Calculated properties

Formula  Symmetry  Case  Functional  Remark  Calculated band gap [eV]  observed
InNi₂Ti₂P  R3m  -  LDA  doubtful: the gap is so narrow that the bands may be crossed or inverted  0.14  -
Sn₂Cu₃Au₃  Amm2  +1.12% shear deformation between [001] and [100]  r²SCAN  -  0.00  -
OsNa₂O₄  P-62m  -  HSE06@PBE  -  1.61  -
GaInP₂  P3m1  +3.6% shear deformation between [1-100] and [11-20]  GW (G₀W₀@PBEsol)  -  1.22  GaInP2 (phase not stated): band gap 1.83 eV (p-type layer in tandem cell)